Calculated properties

compound, symmetry, case, theory, remark, result
zinc-blende ZnSe, -, chlorine-nitrogen pair (ClSe–NSe), HSE06, -, complex binding energy (positive if bound) for (Cl_{Se}–N_{Se})× from Cl_{Se}• + N_{Se}′ 0.49 eV
LiTiF5, C2/c, tantalum atom occupying a titanium lattice site (TaTi), r²SCAN with HSE06 band edges, further charges may be stable, ε(+/0) − E_v 4.59 eV; E_c − ε(+/0) 1.79 eV
epsilon-Fe2N-type W2C, -, single antimony impurity atom, r2SCAN, it replaces W, dissolution enthalpy under solute-saturated conditions 4.50 eV; volume change ΔV 6.2 Å³ per solute atom
HfS2, P6_3/mmc, tantalum atom occupying a hafnium lattice site (TaHf), r²SCAN+rVV10 with HSE06 band edges, further charges may be stable, unpaired electron number in the q = +1 state 0.00; unpaired electron number in the q = 0 state 1